PBEsol gives tetragonal Sc$_2$InN$_3$ (space group I4/mmm, No. 139) (-0.75% biaxial strain in the (001) plane) a strain energy per atom of 1.799 meV/atom and an avg. in-plane stress (+ = tension) of -3.125 GPa.
PBEsol gives trigonal Nb$_2$C (space group P$\bar{3}$m1, No. 164) a mass per unit volume of 7.926 g/cm³, an average nearest-neighbor distance ⟨d$_{NN}$⟩ of 2.180 angstrom, an a-axis length of 3.110 angstrom, a cell length c of 4.947 angstrom and a mean distance d$_{avg}$ of the 3 nearest atoms from the Nb site of 2.180 angstrom. As measured, it has a density of 7.85 g/cm³ (Mo2C type, x-ray) and a = 3.122, c = 4.964 Å (Mo2C type).